Calculated properties

B₂O₆Zn₃ (Pnnm)
functional: r2SCAN+rVV10
energy of the next band above the CBM at the same k-point, relative to the CBM: 1.60 eV
minimum splitting between the top two valence bands near the VBM: 0.48 eV
hole effective mass in the lightest direction: 0.74 m_0
hole effective mass in the heaviest direction: 4.33 m_0
absolute VBM offset between spin channels: 0.00 eV
splitting between the top two valence bands at the VBM: 0.68 eV